- ZrAl in P4/mmm: PBEsol+SOC density of states within about 0.2 eV of the Fermi level 0.763 states/eV per atom, mean Fermi velocity 4.822 10⁵ m/s
- Li2Ga in Cmcm: r2SCAN density of states within about 0.2 eV of the Fermi level 0.213 states/eV per atom
- CrRu3Si4 in R3: PBE density of states within about 0.2 eV of the Fermi level 0.498 states/eV per atom, spin polarisation near the Fermi level -21.09 %, largest spin moment on one atom 1.362 μB
- NbW2Mo2 in Cm, (001) plane strained biaxially by +3.6%, remaining dimensions unchanged: PBE density of states within about 0.2 eV of the Fermi level 0.495 states/eV per atom, energy relative to the unstrained cell 69.27 meV/atom, mean in-plane stress, positive in tension 17.63 GPa
- ordered TiTa0.5Nb0.5N2 in P2/m, shear strain of +3.6% between the [001] and [010] directions: r²SCAN+rVV10 density of states within about 0.2 eV of the Fermi level 0.420 states/eV per atom, energy relative to the unstrained cell 6.840 meV/atom, shear stress 6.112 GPa
- NaPb in R-3m: r2SCAN density of states within about 0.2 eV of the Fermi level 0.563 states/eV per atom, mean Fermi velocity 7.971 10⁵ m/s
- Cu3Zn in Pm-3m: r²SCAN+rVV10 (remark: doubtful) density of states within about 0.2 eV of the Fermi level 0.267 states/eV per atom
- TaSnSe4 in P-6m2: r²SCAN+rVV10 density of states within about 0.2 eV of the Fermi level 0.482 states/eV per atom
- Ti3Co3PbSi2 in P-62m: LDA (VWN) density of states within about 0.2 eV of the Fermi level 0.763 states/eV per atom
- Ti6GaPb in P-6m2, uniaxial strain ε = +3% along [11-20]: PBEsol density of states within about 0.2 eV of the Fermi level 1.009 states/eV per atom
- ordered Zr0.5Hf0.5N in P-6m2: PW91 density of states within about 0.2 eV of the Fermi level 0.270 states/eV per atom
- PtNiGe in I-4m2, (001) biaxial strain, ε = -2.25%: r2SCAN density of states within about 0.2 eV of the Fermi level 0.355 states/eV per atom, mean Fermi velocity 8.214 10⁵ m/s
- VW3CN3 in P3m1, shear strain of +1.5% between the [11-20] and [1-100] directions: PBEsol density of states within about 0.2 eV of the Fermi level 0.433 states/eV per atom, energy relative to the unstrained cell 1.738 meV/atom, shear stress 3.728 GPa
- SnZrSe4, 2D form: PBEsol density of states within about 0.2 eV of the Fermi level 0.203 states/eV per atom
- Hf2VS4Se2, 2D form: PBE density of states within about 0.2 eV of the Fermi level 0.493 states/eV per atom, spin polarisation near the Fermi level 88.76 %, largest spin moment on one atom 1.142 μB
- Ni3Au in R-3m, shear strain of +2.25% between the [1-100] and [11-20] directions: LDA density of states within about 0.2 eV of the Fermi level 1.573 states/eV per atom, mean Fermi velocity 2.219 10⁵ m/s, spin polarisation near the Fermi level -75.82 %, largest spin moment on one atom 0.647 μB